When the In_Ir defect in Ir-Co-Al compound IrCo2Al3 (space group P4/mmm) (1 in every 4 substituted) is calculated with PBEsol, the lattice constant a is 2.900 Å, the lattice constant c is 8.834 Å, the mean distance from the doped site to its 14 nearest neighbours is 2.803 Å and the change in volume per atom is 3.138 %. We ran HSE06 on the Cu_Sn defect in strontium tin oxide (Sr2SnO4) (space group P4_2/ncm) (1 in every 4 substituted) and found that its lattice constant a is 5.649 Å, its lattice constant c is 12.57 Å, its mean distance from the doped site to its 6 nearest neighbours is 1.934 Å and its change in volume per atom is -3.403 %. We ran r2SCAN on HgGa4As4Se (space group R3m) and found that its lattice constant a is 4.047 Å and its lattice constant c is 50.52 Å. We ran r2SCAN+D3(BJ) on the Re_Mo defect (site 4 of 4) in Mo4S7Te (space group P3m1) (1 in every 12 substituted) and found that its lattice constant a is 3.201 Å, its lattice constant c is 25.16 Å, its mean distance from the doped site to its 6 nearest neighbours is 2.534 Å and its change in volume per atom is -0.500 %. We ran rVV10 on the Pd_Ag defect in AgC4N3 (space group Ima2) (1 in every 4 substituted) and found that its lattice constant a is 8.578 Å, its lattice constant b is 9.973 Å, its lattice constant c is 5.609 Å, its mean distance from the doped site to its 3 nearest neighbours is 2.075 Å and its change in volume per atom is -2.386 %. When the Ga_In defect (8-fold site) in Ca-Zn-In compound Ca3Zn8In3 (space group C2/m) (1 in every 6 substituted) is calculated with r2SCAN, the lattice constant a is 13.85 Å, the lattice constant b is 9.751 Å, the lattice constant c is 4.361 Å, the mean distance from the doped site to its 8 nearest neighbours is 2.847 Å and the change in volume per atom is -1.465 %. We ran r2SCAN on barium rhodium boride (BaRh3B2) (space group P6/mmm) and found that its lattice constant a is 5.743 Å and its lattice constant c is 2.958 Å. When the Ta-Mn-Co-Ga compound TaMnCoGa (space group F-43m) is calculated with r2SCAN, the lattice constant a is 5.894 Å, the density is 11.82 g/cm³, the mean distance to the nearest neighbour is 2.552 Å and the mean distance from Ga to its 8 nearest neighbours is 2.552 Å. When copper cadmium aluminum telluride (Cu2CdAlTe4) (space group Fmm2) is calculated with r2SCAN, the lattice constant a is 8.641 Å, the lattice constant b is 8.660 Å, the lattice constant c is 12.21 Å, the density is 5.647 g/cm³, the mean distance to the nearest neighbour is 2.614 Å and the mean distance from Cd to its 4 nearest neighbours is 2.812 Å. We ran r2SCAN+D3(BJ) on the As_S defect (site 1 of 3) in Hf2S3Se (space group P3m1) (1 in every 12 substituted) and found that its lattice constant a is 3.658 Å, its lattice constant c is 11.75 Å, its mean distance from the doped site to its 3 nearest neighbours is 2.658 Å and its change in volume per atom is -0.882 %. We ran r2SCAN on the Hg_Al defect in A15 V3Al (1 in every 8 substituted) and found that its lattice constant a is 4.799 Å, its mean distance from the doped site to its 12 nearest neighbours is 2.751 Å and its change in volume per atom is 0.796 %. We ran r2SCAN on tin cobalt germanide (SnCo3Ge2) (space group P6/mmm) and found that its lattice constant a is 5.121 Å, its lattice constant c is 3.778 Å, its density is 8.530 g/cm³, its mean distance to the nearest neighbour is 2.426 Å and its mean distance from Sn to its 6 nearest neighbours is 2.561 Å. We ran r2SCAN on In4Al3P2As5 (space group Cm) and found that its lattice constant a is 7.176 Å, its lattice constant b is 4.143 Å and its lattice constant c is 23.89 Å. We ran r2SCAN on calcium vanadium oxide (CaV2O5) (space group P2_1/m) and found that its lattice constant a is 4.929 Å, its lattice constant b is 3.571 Å and its lattice constant c is 11.31 Å. We ran r2SCAN on the W-Ni compound WNi2 (space group Immm) and found that its lattice constant a is 2.633 Å, its lattice constant b is 3.606 Å and its lattice constant c is 7.652 Å. We ran r2SCAN on the Zr-Ta-Ir compound Zr2Ta3Ir (space group P6_3/mmc) and found that its lattice constant a is 5.566 Å and its lattice constant c is 8.644 Å. We ran r2SCAN on the Ge_Sn defect (site 2 of 2) in silver tin antimonide (AgSn4Sb5) (space group I4/mmm) (1 in every 20 substituted) (remark: doubtful: the cells may differ in a second way, such as a distortion that only some of them made, so their differences needn't come from the stated change) and found that its lattice constant a is 4.309 Å, its lattice constant c is 29.95 Å and its change in volume per atom is -0.131 %. When the Zr-Ti-Pd-In compound Zr10Ti2PdIn3 (space group P4mm) (intermediate pair) is calculated with r2SCAN, the lattice constant a is 4.422 Å, the lattice constant c is 17.30 Å and the shortest distance between the two Ti atoms is 4.118 Å. When Ti5Pt (space group Cmmm) is calculated with r2SCAN, the lattice constant a is 4.363 Å, the lattice constant b is 13.77 Å, the lattice constant c is 3.281 Å, the density is 7.321 g/cm³, the mean distance to the nearest neighbour is 2.728 Å and the mean distance from Ti to its 14 nearest neighbours is 2.963 Å. When MgGeO3 (R-3) is measured, a = 4.936, c = 13.76 Å (ilmenite, high-pressure form). We ran r2SCAN on ilmenite-type MgGeO3 (space group R-3) and found that its lattice constant a is 4.943 Å and its lattice constant c is 13.75 Å. When the Ca_Zn defect in chalcopyrite ZnSnAs2 (1 in every 8 substituted) is calculated with r2SCAN, the lattice constant a is 5.932 Å, the lattice constant c is 11.86 Å, the mean distance from the doped site to its 4 nearest neighbours is 2.768 Å and the change in volume per atom is 3.122 %. When Re substituting for Co in Co2B (space group I4/mcm) (1 in 16) is calculated with PBEsol, the lattice constant a is 4.946 Å, the lattice constant c is 4.212 Å, the mean distance from the doped site to its 15 nearest neighbours is 2.485 Å and the change in volume per atom is 2.464 %. When the Ca_Ba defect (14-fold site) in Ba-Ag compound Ba5Ag3 (space group P6_3/mcm) (1 in every 20 substituted) is calculated with r2SCAN, the lattice constant a is 9.970 Å, the lattice constant c is 7.531 Å, the mean distance from the doped site to its 14 nearest neighbours is 3.782 Å and the change in volume per atom is -1.155 %. When the As_Ge defect (6-fold site) in uranium copper germanide (U3Cu4Ge4) (space group C2/m) (1 in every 12 substituted) is calculated with PBEsol, the lattice constant a is 7.717 Å, the lattice constant b is 13.54 Å, the lattice constant c is 4.292 Å, the mean distance from the doped site to its 6 nearest neighbours is 2.566 Å and the change in volume per atom is 0.166 %. Measurements on Zr5NiSb3 (P63/mcm) find a = 8.53, c = 5.773 Å (Hf5Sn3Cu type). When zirconium nickel antimonide (Zr5NiSb3) (space group P6_3/mcm) is calculated with r2SCAN, the lattice constant a is 8.615 Å and the lattice constant c is 5.784 Å. We ran r2SCAN+D3(BJ) on the Te_I defect in SbSeI (space group Pnma) (with 8.33% tellurium) and found that its lattice constant a is 8.846 Å, its lattice constant b is 4.145 Å, its lattice constant c is 10.48 Å, its mean distance from the doped site to its 2 nearest neighbours is 2.961 Å and its change in volume per atom is -0.186 %. When the As_N defect in Ba3Si6N2O12 (space group P-3) (1 in every 4 substituted) is calculated with HSE06, the lattice constant a is 7.691 Å, the lattice constant c is 6.554 Å, the mean distance from the doped site to its 3 nearest neighbours is 2.191 Å and the change in volume per atom is 4.965 %. We ran r2SCAN on the Mn_Cu defect in Cu (space group Fm-3m) (with 3.7% manganese) and found that its lattice constant a is 3.595 Å, its mean distance from the doped site to its 12 nearest neighbours is 2.561 Å and its change in volume per atom is 1.271 %. When calcium hafnium oxide (CaHfO3) (space group Imma) is calculated with r2SCAN, the lattice constant a is 5.702 Å, the lattice constant b is 7.955 Å and the lattice constant c is 5.642 Å. In experiments on Li3Sb (phase not stated), the density is 3.2 g/cm³ (290 K). We ran r2SCAN on lithium antimonide (Li3Sb) (space group Immm) and found that its lattice constant a is 4.630 Å, its lattice constant b is 4.632 Å, its lattice constant c is 6.534 Å, its density is 3.378 g/cm³, its mean distance to the nearest neighbour is 2.833 Å and its mean distance from Sb to its 8 nearest neighbours is 2.834 Å. We ran r2SCAN on Al substituting for Si (site 7 of 10) in SnGeSi10 (space group Pmm2) (1 in 20) and found that its lattice constant a is 3.932 Å, its lattice constant b is 3.918 Å, its lattice constant c is 16.86 Å, its mean distance from the doped site to its 4 nearest neighbours is 2.447 Å and its change in volume per atom is 1.080 %. When the Hf_Ni defect in infinite-layer LaNiO2 (1 in every 8 substituted) is calculated with r2SCAN, the lattice constant a is 3.992 Å, the lattice constant c is 3.394 Å, the mean distance from the doped site to its 4 nearest neighbours is 2.024 Å and the change in volume per atom is 2.938 %.